CoFe₁₄Cr (Cmmm) | DFT-r2SCAN | mean Bader basin volume (Cr): 11.1 Å³ | mean Bader basin volume (Fe): 11.7 Å³ | mean Bader basin volume (Co): 12.1 Å³
Ni2PdAs (Cmcm) | DFT-r2SCAN | bulk modulus: 178 GPa
Rb2TaPo3O12 (R-3m) | DFT-r2SCAN | formation energy: -1.43 eV/atom
TiCrAlO₆ (P4₂nm) | r2SCAN+U | density: 4.31 g/cm³
VFeRbSe₃ (P2₁/m) | DFT-r2SCAN | formation energy: -0.96 eV/atom
In₂ZnCo₂Ti₅ (P4/mbm) | DFT-r2SCAN | formation energy: -0.21 eV/atom
Al₅Pd₄Ti (P4/mmm) | DFT-r2SCAN | absorption of a small sphere in water (400 to 700 nm): 26 μm²/μm³ | absorption of a small sphere in water (700 to 1350 nm): 5.1 μm²/μm³
WRb₃F₈ (Cmc2₁) | r2SCAN+U shifted to the HSE06 gap | refractive index at 589 nm (along a): 1.54 | refractive index at 589 nm (along b): 1.55 | refractive index at 589 nm (along c): 1.56
Pu₂ThO₆ (P3̄m1) | r2SCAN+U | largest spin moment within a sphere: 3.67 μB
AgRuY₂ (Fm3̄m) | DFT-r2SCAN | colour CIELAB (L*): 77 | colour CIELAB (a*): 0.00 | colour CIELAB (b*): 4 | colour CIELAB (C*): 4
Rh₂Sr₃Ge₇ (Cmmm) | DFT-r2SCAN | plasma frequency: 3.91 eV | rms Fermi velocity: 5.36 ×10⁵ m/s | resistivity times mean free path: 18.1 ×10⁻¹⁶ Ω m² | lowest plasma frequency: 2.06 eV | highest plasma frequency: 4.60 eV | resistivity times mean free path along best axis: 13.0 ×10⁻¹⁶ Ω m²
Zn₃V₄Nb₂N₃ (C2/c) | DFT-r2SCAN | electrons per atom (filled shells, Nb 4d): 4.2 | band centre from the Fermi level (filled shells, Nb 4d): -2.75 eV | electrons per atom (filled shells, V 3d): 3.8 | band centre from the Fermi level (filled shells, V 3d): -2.66 eV | electrons per atom (filled shells, Zn 3d): 9.9 | band centre from the Fermi level (filled shells, Zn 3d): -7.47 eV
Ba2RhPtGa6 (R-3m) | DFT-r2SCAN | mean interband ε2 from 800 to 2500 nm: 34
Sc₅CS₄ (I4/m) | DFT-r2SCAN | shear modulus: 73.0 GPa | Young's modulus: 178 GPa | Poisson ratio: 0.22 | density: 3.60 g/cm³ | hydrostatic bulk modulus: 105 GPa | universal anisotropy index: 0.23
Y4Zn2GaAl (R-3m) | DFT-r2SCAN | unscreened plasma energy of free electrons: 3.14 eV | least unscreened plasma energy over polarisations: 3.09 eV | lowest plasmon: 13.26 eV | sunlight absorbed by an opaque piece: 45 % | daylight through a 10 nm film: 19 % | width of hyperbolic range: 0.00 eV
AgTi3Se6 (R-3) | DFT-r2SCAN | colour CIELAB (L*): 61 | colour CIELAB (a*): 8 | colour CIELAB (b*): 0.00 | colour CIELAB (C*): 8
Zn₂Rh₄FeGe (P4/mmm) | DFT-r2SCAN | elastic constant (C11): 348 GPa | elastic constant (C12): 131 GPa | elastic constant (C13): 159 GPa | elastic constant (C33): 319 GPa | elastic constant (C44): 107 GPa | elastic constant (C66): 78.4 GPa
Na4Ge2Se5 (P-1) | r2SCAN+rVV10 | energy above hull: 0.0 meV/atom | cohesive energy: 3.33 eV/atom | density: 3.88 g/cm³ [lab value: Na4Ge2Se5 (monoclinic): density = 3.75 g/cm³ (directly measured density)]
Mo₈W (I4/mmm) | DFT-r2SCAN | mean Bader charge (W): -0.14 e | mean Bader charge (Mo): 0.02 e
RhNi₃Ti₄ (R3̄m) | DFT-r2SCAN | magnetisation: 0.17 T | spin polarisation at Fermi level: 37 %
Cu₂Pt₃Ti₂ (C2/m) | DFT-r2SCAN | permittivity at 633 nm (ε1): 6.9 | permittivity at 633 nm (ε2): 22
C15 Laves phase Rh₂Ce | DFT-r2SCAN | nearest neighbours (Rh–Rh): 2.67 Å | nearest neighbours (Ce–Rh): 3.13 Å
Rb₃H₆TeO₆Cl₃ (R3̄c) | DFT-r2SCAN | distance to the next valence band: 0.00 eV
CrBeTlS₃ (Cmcm) | DFT-r2SCAN | formation energy: -0.93 eV/atom